Simulation summary

When the (111) surface of Pt3Ga2GeSi3 in Pcca is calculated with DFT-r2SCAN, the work function is 4.6 eV. We ran DFT-r2SCAN on the (001) face of monoclinic Ni₃CoSi₄ in P2₁/m (non-spin-polarized) and found that its work function is 4.6 eV. We ran DFT-r2SCAN on the (101̄0) face of hexagonal Zr₂SrN₃ in P6₃mc and found that its work function is 2.7 eV. We ran DFT-r2SCAN on the (112) face of tetragonal Cu₂NdSi₂ in I4/mmm and found that its work function is 4.2 eV.